First-principles data

Eu₃GaO₆ (Cmc2₁, No. 36)
functional: r2SCAN meta-GGA
europium phonon band centre: 139 cm⁻¹
gallium phonon band centre: 246 cm⁻¹
oxygen phonon band centre: 391 cm⁻¹

LuP₃O₉ (Cc, No. 9)
functional: r2SCAN meta-GGA
lutetium phonon band centre: 131 cm⁻¹
phosphorus phonon band centre: 650 cm⁻¹
oxygen phonon band centre: 525 cm⁻¹

Ga3AlN4 (Pm)
functional: r2SCAN meta-GGA
gallium phonon band centre: 244 cm⁻¹
aluminum phonon band centre: 431 cm⁻¹
nitrogen phonon band centre: 606 cm⁻¹

wakefieldite (YVO₄)
functional: r2SCAN meta-GGA
yttrium phonon band centre: 182 cm⁻¹
vanadium phonon band centre: 432 cm⁻¹
oxygen phonon band centre: 432 cm⁻¹

MgPdO₃ (R3c, No. 161)
functional: r2SCAN meta-GGA
magnesium phonon band centre: 345 cm⁻¹
palladium phonon band centre: 254 cm⁻¹
oxygen phonon band centre: 478 cm⁻¹

SnSiF6 (C2/c)
functional: r2SCAN meta-GGA
tin phonon band centre: 96 cm⁻¹
silicon phonon band centre: 552 cm⁻¹
fluorine phonon band centre: 340 cm⁻¹

BaCa₄Se₅ (C2/m, No. 12)
functional: r2SCAN+rVV10
barium phonon band centre: 101 cm⁻¹
calcium phonon band centre: 169 cm⁻¹
selenium phonon band centre: 125 cm⁻¹

V₅Se₄ (C2/m, No. 12)
functional: r2SCAN meta-GGA
mean vibrational frequency: 189 cm⁻¹
Debye temperature from the mean phonon frequency: 362 K
widest gap in the phonon density of states: 13 cm⁻¹
E_ZPE: 35.1 meV per atom
heat capacity per unit mass at constant volume and 298 K: 0.365 J g⁻¹ K⁻¹

CuCN2 (Cmcm)
functional: r2SCAN+rVV10
copper phonon band centre: 180 cm⁻¹
carbon phonon band centre: 838 cm⁻¹
nitrogen phonon band centre: 582 cm⁻¹

Ag₄Bi₂O₅ (Pnna, No. 52)
functional: r2SCAN meta-GGA
silver phonon band centre: 103 cm⁻¹
bismuth phonon band centre: 105 cm⁻¹
oxygen phonon band centre: 372 cm⁻¹

η-Mo₄Co₂C
functional: r2SCAN meta-GGA
molybdenum phonon band centre: 180 cm⁻¹
cobalt phonon band centre: 213 cm⁻¹
carbon phonon band centre: 596 cm⁻¹

MgGa2O4 (P4122)
functional: r2SCAN meta-GGA
magnesium phonon band centre: 366 cm⁻¹
gallium phonon band centre: 246 cm⁻¹
oxygen phonon band centre: 487 cm⁻¹

MnAl₂TeO₈ (Cmmm, No. 65)
functional: r2SCAN+U
manganese phonon band centre: 356 cm⁻¹
aluminum phonon band centre: 399 cm⁻¹
tellurium phonon band centre: 268 cm⁻¹
oxygen phonon band centre: 516 cm⁻¹

Na₂PdP₂O₇ (C2/c, No. 15)
functional: r2SCAN meta-GGA
sodium phonon band centre: 195 cm⁻¹
palladium phonon band centre: 185 cm⁻¹
phosphorus phonon band centre: 633 cm⁻¹
oxygen phonon band centre: 524 cm⁻¹

AgPdInO₄ (Imma, No. 74)
functional: r2SCAN meta-GGA
silver phonon band centre: 92 cm⁻¹
palladium phonon band centre: 257 cm⁻¹
indium phonon band centre: 166 cm⁻¹
oxygen phonon band centre: 444 cm⁻¹

Ba₂(C₃O₃N₃)(OCN) (P1̄, No. 2)
functional: r2SCAN meta-GGA
barium phonon band centre: 94 cm⁻¹
carbon phonon band centre: 951 cm⁻¹
oxygen phonon band centre: 485 cm⁻¹
nitrogen phonon band centre: 664 cm⁻¹

CuSnIrS₄ (Imma, No. 74)
functional: r2SCAN meta-GGA
copper phonon band centre: 109 cm⁻¹
tin phonon band centre: 148 cm⁻¹
iridium phonon band centre: 154 cm⁻¹
sulfur phonon band centre: 298 cm⁻¹

Sr₃IrO₆ (R3̄, No. 148)
functional: r2SCAN meta-GGA
strontium phonon band centre: 147 cm⁻¹
iridium phonon band centre: 196 cm⁻¹
oxygen phonon band centre: 402 cm⁻¹

CsTmCdTe₃ (Cmcm, No. 63)
functional: r2SCAN+rVV10
cesium phonon band centre: 53 cm⁻¹
thulium phonon band centre: 85 cm⁻¹
cadmium phonon band centre: 102 cm⁻¹
tellurium phonon band centre: 98 cm⁻¹

Cu2InGaSe4 (I-42m)
functional: r2SCAN meta-GGA
copper phonon band centre: 117 cm⁻¹
indium phonon band centre: 121 cm⁻¹
gallium phonon band centre: 170 cm⁻¹
selenium phonon band centre: 159 cm⁻¹

Sb2O2(SO4) (P21212)
functional: r2SCAN+rVV10
antimony phonon band centre: 151 cm⁻¹
sulfur phonon band centre: 674 cm⁻¹
oxygen phonon band centre: 475 cm⁻¹

BaCaCoN₂ (C2/m, No. 12)
functional: r2SCAN meta-GGA
barium phonon band centre: 98 cm⁻¹
calcium phonon band centre: 206 cm⁻¹
cobalt phonon band centre: 215 cm⁻¹
nitrogen phonon band centre: 396 cm⁻¹

MgPtF₆ (R3̄, No. 148)
functional: r2SCAN meta-GGA
magnesium phonon band centre: 329 cm⁻¹
platinum phonon band centre: 200 cm⁻¹
fluorine phonon band centre: 342 cm⁻¹

CaIrSn₂ (Cmcm, No. 63)
functional: r2SCAN meta-GGA
calcium phonon band centre: 166 cm⁻¹
iridium phonon band centre: 106 cm⁻¹
tin phonon band centre: 128 cm⁻¹